{"compound": "CoAg4Cu3", "space_group": "P3m1", "method": "MACE-MPA-0 (machine-learned potential)", "modulus of rigidity (Hill average) [GPa]": 35.20, "Young's modulus (Voigt–Reuss–Hill average) [GPa]": 95.05, "C11 [GPa]": 168.8, "C12 [GPa]": 101.3, "C13 [GPa]": 62.14, "C33 [GPa]": 167.4}